Computed values

crystal, space group, method, remark, result
ordered Cd0.5Hg0.5S, "P-4m2, No. 115", DFT-LDA, -, lowest optical phonon at the zone centre (negative if imaginary) 33.71 cm⁻¹
IrW3Ti4Si8, "Pm, No. 6", PET-MAD-S 1.6 (machine-learned potential), doubtful: it relaxed to a cell whose proportions differ from the given one's by over 8%; without LO-TO splitting, highest zone-center phonon frequency 470 cm-1
Fe4Mn, "R-3m, No. 166", DFT (PBE), doubtful, volume 10.5 Å³/atom
BaTaSe2, "P-6m2, No. 187", PET-OMAD-S (machine-learned potential), -, lowest optical phonon at the zone centre (negative if imaginary) -33.80 cm⁻¹